Q: What does ωB97M-V//ωB97X-D3(BJ) give for the gas-phase dissociation InMe2(CF3) → InMe2 + CF3 (remark: not checked against measurements)?
A: The bond dissociation energy at 0 K is 2.90 eV.

Q: What does ωB97M-V//ωB97X-D3(BJ) give for the gas-phase dissociation GeMe3(dmae) → GeMe2(dmae) + CH3 (dmae: 2-dimethylaminoethoxo) (remark: not checked against measurements)?
A: The bond dissociation energy at 0 K is 3.34 eV.

Q: What does ωB97M-V//ωB97X-D3(BJ) give for the gas-phase dissociation GeMe2(SiH3) → GeMe(SiH3) + CH3 (remark: not checked against measurements)?
A: The bond dissociation energy at 0 K is 2.20 eV.

Q: What does B2GP-PLYP-D3(BJ)//ωB97X-D3(BJ) give for the gas-phase reaction Ga(allyl) → Ga + allyl (remark: not checked against measurements)?
A: The bond dissociation energy at 0 K is 2.32 eV.

Q: What does CCSD(T)//ωB97X-D3(BJ) give for cleavage of the SiCl2Br–F bond in gas-phase SiFCl2Br (remark: not checked against measurements)?
A: The bond dissociation energy at 0 K is 6.60 eV.

Task: estimate the r²SCAN-D4//ωB97X-D3(BJ) result for the gas-phase dissociation Mo(NMe2)4 → Mo(NMe2)3 + NMe2 (remark: not checked against measurements).
Answer: bond dissociation energy at 0 K 2.73 eV

Task: estimate the PBE0-D3(BJ)//ωB97X-D3(BJ) result for cleavage of the XeF3–F bond in gas-phase XeF4 (remark: not checked against measurements).
Answer: bond dissociation energy at 0 K 2.16 eV

Q: What does ωB97M-V//ωB97X-D3(BJ) give for cleavage of the SnFI–F bond in gas-phase SnF2I (remark: not checked against measurements)?
A: The bond dissociation energy at 0 K is 2.97 eV.